formula & symmetry & method & result \\
\hline
(010)-oriented MnLuGe$_2$ surface & Cmmm & r2SCAN & surface energy per unit area 1.48 J/m2 \\
mercury thioindate thiospinel & - & derived from AMSET without the carriers' screening of phonons (r²SCAN's bands fitted to HSE06's, with spin-orbit coupling), and from the phonons' Boltzmann equation (r²SCAN+rVV10) & n-type zT_max at 600 K with κ$_{lat}$ extrapolated from 300 K 0.174 \\